Calculated properties

| formula | space group | case | theory | total magnetization of the cell [μ_B] | largest single-site spin moment (m_max) [μ_B] |
|---|---|---|---|---|---|
| MgAl2TiO6 | R3 | hydrogen substituting for oxygen (site 1 of 2), 1-in-24 replacement | DFT (PBEsol) | 1 | 0.466 |
| BaPbHf2O6 | Amm2 | Ga substituting for Pb, 1 in 4 | DFT (PBEsol) | 1 | 0.214 |
| Bi2Si3O9 | P63/m | Cr substituting for Bi, 1 in 4 | DFT (PBEsol) | 3 | 2.409 |
| post-titanite CaGe2O5 | - | phosphorus substituting for oxygen (site 4 of 4), 1-in-20 replacement | r2SCAN+rVV10 | 1 | 0.424 |